First-principles data

Task: estimate the DFT (r2SCAN) result for TaMo2Si4 (Amm2, No. 38).
Answer: DOS near E_F (about ±0.4 eV) 0.270 states/eV per atom and E_mix (ref. Mo3Si4 and Ta3Si4, both I4/mmm) 1.033 meV atom⁻¹

Q: What does r2SCAN+SOC give for MgLa2Ga2 (P4/mbm, No. 127)?
A: The DOS near E_F (about ±0.4 eV) is 1.005 states/eV per atom.

Q: What does r2SCAN+SOC give for a neutral Vac(Pt) center (site 4 of 4) in ScPt9Sn2 (P4/mmm, No. 123) (24 atoms per supercell)?
A: The DOS near E_F (about ±0.4 eV) is 0.424 states/eV per atom.

Q: What does r2SCAN+SOC give for a neutral Nb(Sc) center (site 2 of 2) in Sc3TaNb2C6 (C2/m, No. 12) (36 atoms per supercell)?
A: The DOS near E_F (about ±0.4 eV) is 0.172 states/eV per atom.

Task: estimate the HSE06+D3(BJ) result for a Sc(Sb) center (site 1 of 3) in hexagonal Sb2Te (P-3m1, No. 164) (site fraction 1/24) (remark: doubtful).
Answer: DOS near E_F (about ±0.4 eV) 0.181 states/eV per atom

Task: estimate the DFT (r2SCAN) result for PtPd4Cu4 (I4/mmm, No. 139).
Answer: DOS near E_F (about ±0.4 eV) 0.864 states/eV per atom

Q: What does HISS give for ScPd6Ge2 (P-62m, No. 189)?
A: The DOS near E_F (about ±0.4 eV) is 0.193 states/eV per atom.

Q: What does DFT (PBEsol) give for Ca4MnCu5Ni2As8 (I-42m, No. 121)?
A: The DOS near E_F (about ±0.4 eV) is 0.363 states/eV per atom, the spin polarization near the Fermi level is 25.93 %, the maximum spin magnetic moment on a single atom is 2.648 μ_B and the E_mix (ref. Ca2Cu3NiAs4 and Ca2Mn3NiAs4, both P-4m2) is -27.05 meV atom⁻¹.

Task: estimate the r2SCAN+D3(BJ) result for Ag6Cu5Al (Amm2).
Answer: DOS near E_F (about ±0.4 eV) 0.298 states/eV per atom

Q: What does DFT (PBEsol) give for a Pd(Ru) center in Ru2B3 (P63/mmc, No. 194) (25% Pd-doped)?
A: The DOS near E_F (about ±0.4 eV) is 0.301 states/eV per atom.

Q: What does DFT (r2SCAN) give for Bi substituting for Ge (next to 2 Ge, 5 Hf and 4 Mo) in Hf5Mo5Ge6 (P321) (1 in 12) (remark: doubtful: the average over energy may be far from the value at the Fermi level itself, and can even change the other way)?
A: The DOS near E_F (about ±0.4 eV) is 0.622 states/eV per atom.

Q: What does DFT (PBEsol) give for SnSi (P21, No. 4)?
A: The DOS near E_F (about ±0.4 eV) is 0.294 states/eV per atom.

Task: estimate the DFT (r2SCAN) result for a neutral Au(Zn) center in TiAuZn2 (Fm-3m, No. 225) (32 atoms per supercell).
Answer: DOS near E_F (about ±0.4 eV) 0.710 states/eV per atom

Task: estimate the DFT (r2SCAN) result for Cd substituting for Hg in Cu2HgGeSe2Te2 (C2) (1 in 4) (remark: doubtful: the average over energy may be far from the value at the Fermi level itself, and can even change the other way).
Answer: DOS near E_F (about ±0.4 eV) 0.114 states/eV per atom

Task: estimate the MS0 result for a neutral Cu(Hf) center in Hf3RhCoCuAl3 (P-6, No. 174) (27 atoms per supercell).
Answer: DOS near E_F (about ±0.4 eV) 0.475 states/eV per atom

Q: What does DFT (PBEsol) give for a neutral O(i) center in Ca2Ag4ZnAl3 (P-4m2, No. 115) (30 atoms per supercell)?
A: The DOS near E_F (about ±0.4 eV) is 0.437 states/eV per atom.